DFT results

formula, system, method, germanium-73 quadrupole coupling constant (QCC) [MHz], net spin within the atom's Voronoi cell [electrons]
tetragonal GeO2, "substitutional Au impurity at the Ge site, charge -1, spin 1, about D2h symmetry, nucleus: Ge with 6 O at 1.82 to 1.94 Å, 2.92 Å from the atom with the most spin, mean of 2 alike", r2SCAN on HSE06 geometries, -29.1, -0.001